Simulation summary

LuNi2Si2 (space group I4/mmm), on the lattice of LuPt2Si2 / PBEsol / DOS within ~0.2 eV of EF: 0.651 states/eV per atom
CuIn (space group P3m1) / r2SCAN+D3(BJ) / DOS within ~0.2 eV of EF: 0.367 states/eV per atom / mean magnitude of the group velocity on the Fermi surface: 9.157 10⁵ m/s
AgCo2 (space group P-3m1) / vdW-DF-cx / DOS within ~0.2 eV of EF: 0.697 states/eV per atom / mean magnitude of the group velocity on the Fermi surface: 4.086 10⁵ m/s / electron spin polarization in an energy window around EF: -53.88 % / largest local magnetic moment (spin contribution): 1.655 μ_B
CuNiF4 (space group Cmmm) / PBE (remark: doubtful) / DOS within ~0.2 eV of EF: 0.820 states/eV per atom / electron spin polarization in an energy window around EF: -24.76 %